Simulation summary

Rh(MeCp) adsorbed on Rh(211) | rev-vdW-DF2 | minimum Rh(ads)-Rh(surf) bond distance 2.54 Å | shortest C–Rh bond length between adsorbate and surface 2.18 Å | r_max(C–C), adsorbate-internal bonds 1.50 Å | r(Rh–C) within the adsorbate 2.09 Å